Calculated properties

Mg2ZnO3 in No. 71 (at 8 GPa) was studied in optB88-vdW, where its mean atomic volume equals 9 Å3/atom.
Within OFR2, Ba3LaO4 in No. 139 (remark: doubtful: it includes the strain energy of another functional's geometry) is found to have a formation energy from the elements of -2.7 eV atom⁻¹.
SrRu2As2 in No. 139 was studied in PET-OMat-S (machine-learned potential), where its min. optical phonon freq. at Γ (imag. as negative) equals 88.77 cm⁻¹.
Within r2SCAN+rVV10, Sr2K2NiO2Se2 in No. 139 is found to have a mean density of states in a window of roughly ±0.2 eV centred on EF of 0.098 states/eV per atom, a spin polarization near the Fermi level of -55.17 % and a largest atomic spin magnetic moment of 1.630 μB.
LiInRuH6 in P312 was studied in r²SCAN, where its formation energy from the elements equals -0.1 eV atom⁻¹.
Within GGA-PBEsol, Nb3Mo5 in No. 5 is found to have an intrinsic resistivity at 300 K of 5 μΩ·cm.
ordered K0.2Na0.8Cl in No. 166 was studied in DD-r2SCANH+SOC, where its computed min. direct gap equals 8.673 eV.
Within r²SCAN, ordered CdS0.5Te0.5 in No. 141 is found to have a mean density of states in a window of roughly ±0.4 eV centred on EF of 0.231 states/eV per atom and an ω_max(Γ) of the simulation cell of 254.9 cm⁻¹.
Within r²SCAN, In2SnSTe2 in No. 156 is found to have a mean density of states in a window of roughly ±0.2 eV centred on EF of 0.257 states/eV per atom.
Ti3Ta2NbCu3Ru3 in Cmm2 was studied in r²SCAN, where its density ρ equals 10.22 g/cm3, its nearest-neighbor distance averaged over all atoms equals 2.623 Å, its a equals 4.324 Å, its unit-cell edge length b equals 12.97 Å, its unit-cell edge length c equals 6.329 Å and its mean distance d_avg of the 8 nearest atoms from the Cu site equals 2.679 Å.
TiPt2Se5Te in Cm (on the lattice of ZrPt2Se5Te) was studied in GW (G0W0@r2SCAN), where its computed min. direct gap equals 0.964 eV.
IrAl3 in No. 164 was studied in r²SCAN, where its c-axis resistivity scaling figure of merit (ρ0λ) equals 10.65 10⁻¹⁶ Ω m².
Within BEEF-vdW, Ag2Sb in No. 225 is found to have a mean density of states in a window of roughly ±0.2 eV centred on EF of 0.423 states/eV per atom and a Fermi velocity averaged over the Fermi surface of 8.194 10⁵ m/s.
Within BEEF-vdW, La4AlPt3Ge4 in No. 5 is found to have a mean atomic volume of 24 Å3/atom.
MgCd3Se3S in R3m was studied in DFT-LDA (remark: doubtful), where its ε∞ (isotropic average) equals 6.668 and its long-wavelength index of refraction (isotropic average) equals 2.582.
Within PET-OMat-S (machine-learned potential), Mg3Zn3S2Te3Se in No. 8 (+2% uniaxial strain along [010], other dimensions held) is found to have a strain energy per atom of 2.492 meV atom⁻¹ and a uniaxial stress (tension positive) of 1.456 GPa.